Mo [Im-3m], substitutional-interstitial Si-C pair (Si on the Mo site), cell with 108 lattice sites, defect–defect distance 3.54 Å, 2 bridging host atoms, C 6-fold coordinated to Mo
functional: PBEsol on rescaled r²SCAN geometries
remark: not checked against measurements; the interaction reaches far, so further shells and periodic images may matter
pair binding energy (positive when binding is favorable): 0.102 eV

trigonal LiNbO3, Ag_Nb
functional: DD-RSH-CAM
remark: the carriers may be the host's own; a charge may not be stable; a further charge may be stable
maximum stable charge state: 6 e

ordered In0.25Al0.75As [P-43m], C_i, ordered alloy
functional: r²SCAN with HSE06 band edges
remark: a lower state may be missing
maximum stable charge state: 1 e

hydroxylated β-Ga2O3(010), with 5.8 terminal OH and 5.8 bridging OH per nm², reaction O-H* + In(NMe2)3 → O-In(NMe2)2* + HNMe2 (first ligand exchange), 1.37 nm² cell
functional: r²SCAN+rVV10
remark: not checked against measurements; a more strongly bound state lies off this path
ΔE_ads before reaction (negative if bound): -2.21 eV

uncovered (111) face of aluminum, surface Al atom (bonded to 6 Al, and to N of the adsorbate; 0.7 Å above the adsorbate-free surface's top heavy atom) beside the adsorbed product of the step SiH3(NiPr2) → SiH3* + NiPr2*, coverage 0.91 × 10¹⁴ cm⁻²
functional: RPBE ΔSCF on r²SCAN+rVV10 geometries
remark: its lab check passed, but had no case like this; the product may have lower forms
Al 2p3/2 binding energy (referenced to the Fermi level, calibrated to one measured line): 72.74 eV
Al 2p3/2 core-level shift with respect to the substrate line: 0.10 eV

an As dangling bond (backed by two Ga and one Al) with added H near the interface of Al2O3 on As-terminated GaAs(001), 1.0 Å into the GaAs from interface 2, the lower As-terminated (001) face of GaAs against Al2O3
functional: HISS
remark: one site in one model; a lower structure may be missing; not checked against measurements
E_pass (vs. H2 molecules, E_F at GaAs midgap, exothermic if negative): 0.36 eV

V_N defect in the interface region of Al2SiO5 on GaN(0001), 0.8 Å into GaN from interface 2, N-polarity (000-1) face of GaN touching Al2SiO5, 3 bonds to Ga and 1 to Si
functional: HISS
remark: one site in one model; not converged with the cell's size; the same calculation in HSE06 missed its lab check
spacing of the (q/q−1) and (q+1/q) charge transition levels, U_eff = ε(q/q−1) − ε(q+1/q), at q = -2: 0.25 eV

amorphous In-Ga-Zn oxide (In:Ga:Zn = 3:2:1), Ga atom (neighbours O at 1.83, 1.86 and 1.89 Å; H at 1.63 Å; nearest metal Zn at 3.22 Å; 1.63 Å from the defect) at an O vacancy holding one H (charge -1; as H on metal; the missing O was bonded to 1 In, 1 Ga and 1 Zn; nearest metals Zn at 1.9 Å, Ga at 1.9 Å, In at 2.2 Å, Ga at 3.2 Å and In at 3.7 Å)
functional: LAK ΔSCF on r²SCAN geometries
remark: not checked against measurements; a learned potential made the glass; metals trap two of the electrons, and in HSE06 such forms are almost never as stable as charge +1; without the cell's charged background, about 0.2 eV higher per unit of positive charge
XPS chemical shift ΔE_b of the Ga 2p level relative to its mean in the defect-free film: 0.22 eV

MeOH adsorbed on bare ZrN(100), coverage 0.73 per nm², intact
functional: vdW-DF2
remark: the program warned about an electronic state
shortest O-Zr bond length between adsorbate and surface: 2.43 Å

NbN [P-6m2], Cd on N's site, rich limits set by the pure elements or spontaneous vacancies, ignoring other compounds
functional: optB86b-vdW on r²SCAN geometries
remark: not checked against measurements; a structure wasn't relaxed in its final electronic state
Cd impurity formation energy in the Nb-rich limit, referenced to bulk Cd: 9.76 eV
Cd impurity formation energy in the N-rich limit, referenced to bulk Cd: 12.43 eV

CdI2-type ZnBr2 on SnSe2 in antiparallel AbC BaC stacking, stacking written from the bottom layer up, anion sites capitalized, lattice mismatch fully accommodated by strain
functional: optB86b-vdW
remark: not checked against measurements
calculated band gap E_g: 0.65 eV

monoclinic HfO2 [P21/c], Ti on Hf's site next to interstitial O, charge -1, spin 1/2, about C1 symmetry, nucleus: O with 3 Hf at 2.04 to 2.15 Å, 2.53 Å from the atom with the most spin
functional: PBEsol on HSE06 geometries
remark: this charge is never the stable one
a_iso(¹⁷O): -5.98 MHz
electron–nuclear dipolar coupling constant T for ¹⁷O (A∥ = A_iso + 2T): -7.28 MHz
eQV_zz/h at the ¹⁷O nucleus: 0.63 MHz
local spin population from Voronoi analysis: 0.044 electrons